Computed values

Sr5Mn14B6C4 in Fmmm by GGA-PBE → unit cell dimension a 5.349 Å, b 9.495 Å, unit cell dimension c 28.34 Å
RuCoSi4 in R-3m, under 3 GPa pressure by r²SCAN → unit cell dimension a 3.697 Å, unit cell dimension c 20.46 Å, theoretical density 5.602 g/cm³, ⟨dNN⟩ 2.292 Å, minimum distance from Ru to its nearest neighbors 2.435 Å, distance from Ru to its farthest first-shell neighbor 2.546 Å
NbAl5 in P-3m1 by GGA-PBEsol (remark: doubtful: the k-mesh, or the interpolation on it, may be too coarse) → unit cell dimension a 2.922 Å, unit cell dimension c 26.95 Å
Cd4SeTe3 in Pmm2, (100)-plane biaxial strain: -4.5% by r²SCAN → unit cell dimension a 4.783 Å, b 8.728 Å, unit cell dimension c 6.142 Å, theoretical density 5.903 g/cm³, ⟨dNN⟩ 2.712 Å, minimum distance from Te to its nearest neighbors 2.773 Å